Calculated properties

Compound, System, Method, Remark, Result
the reaction Rh(C2H4)2(Cp)* → Rh(cyclo[CCHCHCHCH])(C2H4)2* + H* on Rh(111) precovered with 12.7 H per nm², 1.57 nm² cell, RPBE//rev-vdW-DF2, "the reactant is unbound in this method, so this means little", reaction barrier measured from the adsorbed reactant 0.34 eV
the reaction COH* → CO* + H* on Al/Co-terminated CoAl(110), -, RPBE//rev-vdW-DF2, -, reaction barrier measured from the adsorbed reactant 0.97 eV
CHCCCH* dissociation to CHCCC* + H* at the (110) surface of molybdenum, -, RPBE//rev-vdW-DF2, -, "reaction barrier measured from the adsorbed reactant 0.94 eV; E_a,app (from the gas-phase reactant) -3.62 eV"
surface reaction MoO(NH)(OH)Cl2(ads) → MoO(NH)Cl2(ads) + OH(ads) on Mo/N-terminated β-Mo2N(001), -, optB88-vdW//rev-vdW-DF2, the same calculation in rev-vdW-DF2 missed its lab check, reaction barrier measured from the adsorbed reactant 0.59 eV
the reaction Al(N(CH3)2)3* → Al(N(CH3)2)2* + N(CH3)2* on Al-terminated Al3Ta(110), -, RPBE//rev-vdW-DF2, -, "reaction barrier measured from the adsorbed reactant 0.76 eV; E_a,app (from the gas-phase reactant) -0.40 eV"
reaction TaCp(CO)* → Ta(CO)* + (Cp)* on Si-terminated TaSi2(10-12), -, RPBE//rev-vdW-DF2, "the surface itself rearranges; the barrier may be too low, as DFT didn't follow the whole path; a much lower path may exist; DFT didn't follow the whole path", reaction barrier measured from the adsorbed reactant 3.18 eV
reaction CH3C(CH2)C(CH2)(CH3)O* → dmbd* + O* on Ru(10-11), "dmbd: 2,3-dimethylbutadiene", rev-vdW-DF2, this method missed its lab check, reaction barrier measured from the adsorbed reactant 0.40 eV
dissociation of adsorbed CHNH into adsorbed CNH and H on Mo/Si-terminated tetragonal MoSi2(110), -, RPBE//rev-vdW-DF2, a much lower path may exist, reaction barrier measured from the adsorbed reactant 1.30 eV
reaction Cu(iPr-amd)* → Cu* + iPr-amd* on Al-terminated θ-CuAl2(001) precovered with 6.6 CH3 per nm², "1.83 nm² cell, iPr-amd: N,N'-diisopropylacetamidinate", rev-vdW-DF2, "this method missed its lab check on clean surfaces' barriers; the surface itself rearranges; the layer rearranges into a higher form than its reference, and a lower one may exist", "reaction barrier measured from the adsorbed reactant 1.29 eV; E_a,app (from the gas-phase reactant) -1.98 eV; change in apparent activation energy relative to the clean surface, both measured from the gas phase 1.71 eV"
reaction TaCl* → Ta* + Cl* on N-terminated ε-TaN(10-11), -, optB88-vdW//rev-vdW-DF2, the same calculation in rev-vdW-DF2 missed its lab check, reaction barrier measured from the adsorbed reactant 0.73 eV
the reaction RuF* → Ru* + F* on Al-terminated RuAl(100), -, RPBE//rev-vdW-DF2, an earlier saddle may be higher, reaction barrier measured from the adsorbed reactant 0.09 eV
the reaction AlH2F* → AlHF* + H* on Al-terminated γ-TiAl(110), -, optB88-vdW//rev-vdW-DF2, the same calculation in rev-vdW-DF2 missed its lab check; a bond is so stretched that an adsorbate may be little more than its pieces, reaction barrier measured from the adsorbed reactant 0.18 eV
the reaction CH2C* → CHC* + H* on Ru/Si-terminated CsCl-type RuSi(110), -, rev-vdW-DF2, this method missed its lab check, reaction barrier measured from the adsorbed reactant 1.44 eV
the reaction CH3NH2* → CH3* + NH2* on Al/Rh-terminated RhAl(110), -, RPBE//rev-vdW-DF2, -, "reaction barrier measured from the adsorbed reactant 2.20 eV; E_a,app (from the gas-phase reactant) 1.71 eV"
Ir(111): cyclo[CH2CH2CH2CHCH]* → cyclo[CH2CH2CHCHCH]* + H*, -, r2SCAN+rVV10//rev-vdW-DF2, the same calculation in rev-vdW-DF2 missed its lab check, "reaction barrier measured from the adsorbed reactant 0.48 eV; E_a,app (from the gas-phase reactant) -1.36 eV"
SiClCH3(a) → SiCH3(a) + Cl(a) on the Si-terminated (110) face of Mo3Si, -, optB88-vdW//rev-vdW-DF2, the same calculation in rev-vdW-DF2 missed its lab check, reaction barrier measured from the adsorbed reactant 0.31 eV